With r²SCAN, we obtain for interstitial Cu in monoclinic ZrO2 (space group P21/c) a closest copper–oxygen distance, charge state -1 of 1.95 Å.
Calculations on a suspended 1.06 nm diameter [111]-oriented nanowire of CoAl (space group Pm-3m) (Al19Co19 per period, 38 atoms in total) with PBEsol yield a DOS at EF of 0.564 states/(eV atom).
With r2SCAN+rVV10, we obtain for the reaction O-H* + HfCp(OMe)3 → O-Hf(OMe)3* + CpH (HfCp(OMe)3 = (cyclopentadienyl)trimethoxohafnium) on amorphous HfO2 surface bearing 6.7 OH groups per nm² (supercell area of 1.19 nm²) (remark: one patch of a glass that a learned potential made) a Bader net atomic charge of the reacting O at the saddle point of -1.29 e, a Bader net atomic charge of the reacting H at the saddle point of 0.41 e and a Bader net atomic charge of the reacting Hf at the saddle point of 2.68 e.
With harmonic transition-state theory on RPBE//rev-vdW-DF2, we obtain for the elementary step CH3NC(CH2)NCH2* + * → CH3NC(CH2)N* + CH2* on Si-terminated NiSi2(111) a base-10 logarithm of the forward reaction rate constant in s⁻¹ at 200 °C of 0.6, a base-10 logarithm of the forward reaction rate constant in s⁻¹ at 300 °C of 2.8, a base-10 logarithm of the forward reaction rate constant in s⁻¹ at 400 °C of 4.4 and a log10 kb (s⁻¹ per site, unit coverages) at 300 °C of 4.1.